{"compound": "gas-phase dissociative ionization e⁻ + GaMe(NH2)2 → Ga(NH2)2⁺ + CH3 + 2 e⁻", "method": "B2GP-PLYP-D3(BJ)//ωB97X-D3(BJ)", "remark": "not checked against measurements", "reaction threshold energy from thermochemistry at 0 K [eV]": 9.91}
{"compound": "gas-phase dissociative electron attachment e⁻ + RuCp(SiH3)(CO) → Ru(SiH3)(CO) + Cp⁻", "method": "B2GP-PLYP-D3(BJ)//ωB97X-D3(BJ)", "remark": "not checked against measurements", "reaction threshold energy from thermochemistry at 0 K [eV]": 2.84}